Calculated properties

Compound, Method, Remark, Enthalpy of reaction at 298 K [kJ/mol]
the gas-phase silylation InCl3 + Si2H6 → In(SiH3)Cl2 + SiH3Cl, PW6B95-D3(BJ)//ωB97X-D3(BJ), not checked against measurements, -35.6